At the r2SCAN level, the (110) surface of La3B2N3 (P2/m) shows a molecular adsorption energy of N2 with the functional used of -0.53 eV.